First-principles data

Crystal, Symmetry, Case, Method, ΔEf [eV per atom]
tetragonal ordered HgSe0.5S0.5, No. 115, -, DFT-r2SCAN, -0.23
tetragonal Fe8Al, No. 139, -, DFT-r2SCAN, -0.07
orthorhombic Ni13Ir3, No. 38, -, DFT-r2SCAN, 0.02
orthorhombic Sr2TmGaSe5, No. 36, -, r2SCAN+rVV10, -1.89
tetragonal PtIn16Ga15Sb32, No. 119, -, r2SCAN+rVV10, -0.17
tetragonal TiNiCu, No. 129, -, DFT-r2SCAN, -0.31
orthorhombic K2CdTe2, No. 72, -, r2SCAN+rVV10, -1.03
tetragonal LiBa4CuO4(CO3)2, No. 121, -, DFT-r2SCAN, -2.32
Wadsley–Roth Nb9VO25, -, -, DFT-r2SCAN, -2.86
tetragonal Sr3Zn, No. 123, NM calculation, r2SCAN+rVV10, -0.08
triclinic Mg8Hg3SnSe12, No. 1, -, HSEsol, -1.01
Ruddlesden-Popper barium orthostannate, No. 139, -, DFT-HSE06, -2.40
monoclinic CaPb15O16, No. 8, -, HSE06+D3, -1.15
rhombohedral ordered Sn0.2Ge0.8Te0.8Se0.2, No. 160, -, r2SCAN+rVV10, -0.12
tetragonal ordered Mg0.25Hg0.25Zn0.5S, No. 121, -, DFT-r2SCAN, -0.94
YBi15O24, P1, -, r2SCANh, -1.38